Computed values

Y2NiPd7P4 [C2], intermediate pair; r2SCAN; density of states within about 0.4 eV of the Fermi energy 0.397 states/eV per atom; defect pairing energy (negative when pairing is favourable) 0.097 eV
Hf2Se3 [R-3], selenium-site sulfur, dopant: S, 16.7%; SCAN; density of states within about 0.4 eV of the Fermi energy 0.385 states/eV per atom